DFT results

compound; space group; system; functional; result; experiment
ScInF6; R-3; -; r2SCAN0; "theoretical Eg^dir 9.82 eV; crystal density 3.58 g/cm3; energy above the convex hull of competing phases 1 meV/atom"; -
orthorhombic Ag₄₈HgS₂₃; Amm2; -; r2SCANh; net spin moment 0.00 μ_B/atom; -
ThHfZrN4; Cmc21; -; r2SCAN; "G 124 GPa; Young modulus 312 GPa"; -
monoclinic Bi₈Ga₁₄TiRuO₃₆; P2; -; r2SCANh; "bandgap calculated with spin–orbit coupling (SOC) 1.61 eV; crystal density 7.20 g/cm3; energy above the convex hull of competing phases 20 meV/atom"; -
cubic La₃Y₂Al₃O₁₂; Ia3̄d; -; PBEsol; bulk modulus K 145 GPa; -
monoclinic BaSiBO₄F; P2₁/c; -; r2SCAN; cell volume per atom 13.4 Å³ per atom; -
monoclinic CrSnO₄F₂; C2/m; -; G0W0@r2SCAN; theoretical G₀W₀ quasiparticle band gap 4.56 eV; -
triclinic TlLu₇Ge₄O₂₀; P1; (010) face; r2SCAN; surface formation energy 1.13 J/m2; -
monoclinic PdP₂ (palladium diphosphide); C2/c; -; r2SCAN; "crystal density 5.52 g/cm3; energy above the convex hull of competing phases -166 meV/atom; cohesive energy (E_coh) 4.12 eV atom⁻¹"; density 5.631 g/cm³ (monoclinic, single crystal, X-ray density, single-crystal X-ray diffraction)
Ga15BiSb16; I-43m; element: Bi; r2SCAN+rVV10, harmonic; single-axis r.m.s. atomic displacement √⟨u²⟩ of Bi at T = 298 K (r2SCAN meta-GGA) 0.130 Å; -
VO2F; P21/c; (010) surface; r2SCAN+rVV10; surface formation energy 0.40 J/m2; -
hexagonal BaAl₂O₄ (barium aluminum oxide); P6₃/mcm; -; r2SCAN; low-frequency dielectric constant 11.6; -
Ba2ZnO3; Imm2; -; r2SCAN; "crystal density 6.08 g/cm3; energy above the convex hull of competing phases 121 meV/atom; cohesive energy (E_coh) 4.68 eV atom⁻¹"; -
orthorhombic InNHF; Pmn2₁; -; HSE06+D3; "theoretical Eg^dir 2.38 eV; crystal density 5.59 g/cm3"; -
orthorhombic Hf₃AgTe; Cmcm; -; r2SCAN+rVV10; ΔEf -0.19 eV atom⁻¹; -
NaPd3AsP5; P21/c; -; PBEsol; ΔEf -0.47 eV atom⁻¹; -
trigonal Mn₂Fe₃Al₄; P3̄m1; -; r2SCAN; cell volume per atom 13.1 Å³ per atom; -
GdHf3Ti8O23Cl; P1; -; r2SCAN; ΔEf -3.40 eV atom⁻¹; -
tetragonal ZrTaRu₂; P4/mmm; -; r2SCAN; "crystal density 11.98 g/cm3; cohesive energy (E_coh) 7.08 eV atom⁻¹; total density of states (TDOS) at EF 0.757 per eV per atom"; -
beta-molybdenum digermanide; I4/mmm; (001) face; r2SCAN; workfunction 4.50 eV; -
Cs4TaV2PN8; I-42d; ion: Cs, by: vacancy, directions: 1; r2SCAN+rVV10 (on a learned potential's structures, which DFT didn't relax again where its forces were small, with any size correction from that potential's own relaxations); V_Cs hopping barrier E_mig for the easiest percolating pathway 0.44 eV; -
AlSi4C4N; Pmc21; -; HSE06; theoretical Eg^dir 3.80 eV; -
orthorhombic KAs; P2₁2₁2₁; (100) face; r2SCAN+rVV10; surface formation energy 0.34 J/m2; -
orthorhombic Na₃AlO₂(O₂); Imma; (101) face; r2SCAN; surface formation energy 0.48 J/m2; -